FeTc2Si in Fm-3m
functional: DFT (r2SCAN)
formation enthalpy: -0.33 eV atom⁻¹

KLuZnSe3 in Cmcm
functional: DFT (r2SCAN)
formation enthalpy: -1.59 eV atom⁻¹